Simulation summary

Task: estimate the v2-sregTM result for the (10-10) surface of Mg3Y3PdCu2 (P-62m) (12.8 Å film).
Answer: E_vac − E_F 3.22 eV

Q: What does r2SCAN meta-GGA give for C-site O (site 3 of 3) in Ti3V3C5N (P4/mmm, #123) (1 out of 20) (remark: doubtful)?
A: The average of the 6 shortest interatomic distances from the doping site is 2.186 Å.

Task: estimate the SCAN+rVV10 result for the (001) Rh2Si surface (Pnma, #62) (11.1 Å thick).
Answer: E_vac − E_F 4.85 eV

Task: estimate the HSE06+D3(BJ) result for VTe5 (Cmcm, #63) (remark: doubtful).
Answer: DOS spin polarization near E_F 54.62 %

Q: What does r2SCAN meta-GGA give for a neutral vacancy on the Al sublattice (site 2 of 2) in Sr3LaTaAl3O12 (Amm2, #38) (40-atom supercell, elemental reference states)?
A: The formation energy E_f is 14.03 eV.

Task: estimate the TM result for a neutral Li vacancy in a sheet of LiH2N (48-atom cell) (remark: doubtful: the moment doesn't fit the electron count, so bands are partly filled on this k-mesh).
Answer: total spin moment m_s of the cell 0.668 Bohr magnetons and largest on-site spin moment 0.080 Bohr magnetons

Q: What does optB86b-vdW give for a neutral vacancy on the U sublattice in UIrSi3 (I4mm, #107) (cell size N_atoms = 25)?
A: The average DOS within approximately ±0.4 eV of the Fermi level is 1.143 states/eV per atom, the DOS spin polarization near E_F is 63.77 %, the total spin moment m_s of the cell is 7.706 Bohr magnetons and the largest on-site spin moment is 1.833 Bohr magnetons.

Q: What does r²SCAN+D3(BJ) give for a neutral vacancy on the In sublattice (site 2 of 3) in ScIn3GaN5 (R3m, #160) (cell size N_atoms = 30)?
A: The total spin moment m_s of the cell is 3 Bohr magnetons and the largest on-site spin moment is 0.760 Bohr magnetons.

Task: estimate the r2SCAN meta-GGA result for Ti3B4 (Immm, #71).
Answer: average DOS within approximately ±0.4 eV of the Fermi level 0.365 states/eV per atom

Task: estimate the r2SCAN meta-GGA result for Ge-site In in Ti2Ge (I4/mcm, #140) (1 out of 8).
Answer: average DOS within approximately ±0.4 eV of the Fermi level 0.654 states/eV per atom

Task: estimate the HSE06 hybrid DFT result for the (10-10) Sc6Zr2Ag surface (P-62m, #189) (7.3 Å thick).
Answer: E_vac − E_F 3.70 eV

Q: What does DFT-LDA give for neutral interstitial B in Y8Bi3SbTe4 (R-3m, #166) (32-atom supercell, elemental reference states) (remark: doubtful: it includes the strain energy of another functional's geometry)?
A: The formation energy E_f is 2.31 eV.

Task: estimate the PET-OMAD-S (machine-learned potential) result for Rh-site Cu in VRh2Ga (P4/mmm, #123) (1 out of 16).
Answer: substitutional energy 1.27 eV

Task: estimate the DFT (PBEsol) result for ZrTiMnRu (F-43m, #216).
Answer: magnetic moment 0.06 μB per atom

Task: estimate the r2SCAN meta-GGA result for Ni-site Mn in Ti4Ni2O (Fd-3m, #227) (1 out of 8).
Answer: average DOS within approximately ±0.4 eV of the Fermi level 0.815 states/eV per atom, DOS spin polarization near E_F 11.04 %, total spin moment m_s of the cell 4.996 Bohr magnetons and largest on-site spin moment 2.837 Bohr magnetons

Task: estimate the DFT (PBEsol) result for the (100) surface of YNiSiN (P4/nmm) (5.4 Å film) (remark: doubtful).
Answer: average DOS within approximately ±0.2 eV of the Fermi level 0.471 states/eV per atom

Q: What does HSE06 hybrid DFT give for the (010) PdAuBi4 surface (P21/c, #14) (6.8 Å thick) (remark: doubtful)?
A: The average DOS within approximately ±0.2 eV of the Fermi level is 0.477 states/eV per atom.

Q: What does rev-vdW-DF2 give for the (10-10) surface of ScHf2N3 (P-3m1) (11.0 Å film)?
A: The average DOS within approximately ±0.2 eV of the Fermi level is 0.278 states/eV per atom.

Q: What does r²SCAN+D3(BJ) give for a sheet of Hf2SSe3 (Pmn21) (2 layers) (remark: doubtful)?
A: The conduction band minimum below the vacuum level is 4.99 eV.

Q: What does r²SCANh give for KCeS2 (R-3m) (remark: doubtful)?
A: The computed largest gap near E_F is 1.790 eV.

Task: estimate the r²SCAN+rVV10 result for a neutral Hf-on-Co antisite (site 4 of 4) in Mg3HfCo8 (P3m1) (36-atom cell).
Answer: average DOS within approximately ±0.4 eV of the Fermi level 0.772 states/eV per atom, DOS spin polarization near E_F -48.74 %, total spin moment m_s of the cell 33.34 Bohr magnetons and largest on-site spin moment 1.844 Bohr magnetons

Q: What does r2SCAN meta-GGA give for a neutral O self-interstitial in CaPbTi2O6 (Amm2, #38) (40-atom supercell, elemental reference states) (remark: doubtful: it includes the strain energy of another functional's geometry)?
A: The formation energy E_f is 1.20 eV.

Task: estimate the HSE06 hybrid DFT result for Ge-site Al in Sc3CoIn3Ge2 (P31m, #157) (1 out of 6).
Answer: average DOS within approximately ±0.4 eV of the Fermi level 0.264 states/eV per atom

Q: What does DFT (PBEsol) give for the (100) Cd2Zn3S4Se surface (I-4m2, #119) (5.9 Å thick)?
A: The mean NN distance is 2.348 Å, the geometric slab thickness excluding atomic radii is 4.304 Å and the min. internuclear distance is 2.279 Å.

Task: estimate the r2SCAN meta-GGA result for Co-site Mo in Co2AlSi2 (P-3m1, #164) (dopant: Mo, 5.56%).
Answer: average DOS within approximately ±0.4 eV of the Fermi level 0.369 states/eV per atom

Q: What does r²SCAN+D3(BJ) give for Al3Ga2N3As2 (C2) (remark: doubtful: it includes the strain energy of another functional's geometry)?
A: The formation energy from the elements is -0.68 eV atom⁻¹.

Q: What does DFT (PBEsol) give for the (100) Ti2Mo2N3 surface (I4/mmm, #139) (10.5 Å thick)?
A: The average DOS within approximately ±0.2 eV of the Fermi level is 0.511 states/eV per atom.

Task: estimate the DFT-LDA result for the (101) Sc2TiZn3 surface (P4/mmm, #123) (12.3 Å thick).
Answer: average DOS within approximately ±0.2 eV of the Fermi level 1.176 states/eV per atom

Q: What does r2SCAN meta-GGA give for Si-site Nb in orthorhombic PtSi (Pnma, #62) (1 out of 16)?
A: The average DOS within approximately ±0.4 eV of the Fermi level is 0.268 states/eV per atom.

Q: What does HSE06 hybrid DFT give for RbTl2ClBr2 (Cm, #8)?
A: The mixing enthalpy with respect to P-3m1 Tl3ClBr2 and P-3m1 Rb3ClBr2 is 0.238 meV atom⁻¹.

Task: estimate the DFT (PBEsol) result for Zr6IrBi2 (P-62m, #189).
Answer: average DOS within approximately ±0.4 eV of the Fermi level 0.824 states/eV per atom

Q: What does r2SCAN meta-GGA give for Pb substituting for Si in Ir3Si (I4/mcm) (1 in 8)?
A: The lattice parameter along the a axis is 5.262 Å, the unit-cell parameter c is 8.128 Å, the average of the 8 shortest interatomic distances from the doping site is 2.689 Å and the relative change in volume per atom is 2.570 %.